First-principles data

* thortveitite-type Mn2P2O7 in C2/m, (010) surface, ending in Mn over 2 O, from the bulk band edges: r2SCAN+U electron affinity χ 1.49 eV
* Ge7Si25(-212) surface in P1, top layer Ge5Si11, then Ge2Si14, from the bulk band edges: r2SCAN electron affinity χ 4.38 eV
* ZnMg8N6(11-20) surface in P6_3/mcm, top layer Mg6N3, then Mg4Zn2N6, from the bulk band edges: r2SCAN electron affinity χ 2.50 eV
* FeCaF5(10-4) surface in P2_1/c, top layer half a layer of F, then half a layer of CaFeF, half a layer of F and 2 F, from the bulk band edges: HSE06 electron affinity χ 3.97 eV
* VZnP2O7(110) surface in P2_1/c, top layer O, then O and ZnVO5, from the bulk band edges: r2SCAN+U electron affinity χ 2.26 eV
* CaMg2Bi2 in P-3m1, (10-11) surface, ending in Mg over Bi, from the bulk band edges: HSE06 electron affinity χ 2.66 eV
* scheelite SrWO4 in I41/a, (112) surface, ending in O over O, from the bulk band edges: r2SCAN electron affinity χ 2.72 eV
* K4GeP4S12(110) surface in C2/c, top layer S, then K and 2 S, from the bulk band edges: r2SCAN+rVV10 electron affinity χ 3.12 eV
* orthorhombic barium metaniobate(001) surface in C222_1, top layer half a layer of Ba2O2, then 3 O, from the bulk band edges: HSE06 electron affinity χ 2.08 eV
* Al2Te5(001) surface in C2/m, top layer half a layer of Te, then Te and AlTe, from the bulk band edges: r2SCAN+rVV10 electron affinity χ 3.97 eV
* stannous oxalate (SnC2O4) in C2/c, (20-3) surface, top layer O, then C, from the bulk band edges: HSE06 electron affinity χ 3.37 eV
* silver(II) hexafluoroantimonate (AgSb2F12) in P-1, (100) surface, top layer F, then 2 F, from the bulk band edges: r2SCAN+rVV10 electron affinity χ 8.97 eV
* gallium orthovanadate (GaVO4) in Cmcm, (112) surface, top layer 2 O, then O, from the bulk band edges: r2SCAN electron affinity χ 4.81 eV
* BiAs3S6(001) surface in P2_1/m, top layer S, then As and S, from the bulk band edges: r2SCAN+rVV10 electron affinity χ 4.36 eV
* AgOF(010) surface in P-1, top layer F, then Ag, from the bulk band edges: HSE06 electron affinity χ 4.74 eV
* 2H-gallium(III) antimonide(10-10) surface, top layer GaSb, then GaSb, from the bulk band edges: r2SCAN+rVV10 electron affinity χ 4.11 eV; vs experiment: GaSb (F-43m): electron affinity 4.06 eV (approximate value)